DFT results

compound & symmetry & system & theory & calculated energy gap [eV] \\
\hline
Mo4W5 & C2/m & - & r²SCAN+D3(BJ)-ATM & 0.00 \\
Te2Se & R3m & -1.2% biaxial strain in the (0001) plane & HSE06+D3(BJ) & 0.82 \\
ScFe2In & Fm-3m & - & LDA & 0.00 \\
Al3BAs4 & Amm2 & - & LDA & 0.54 \\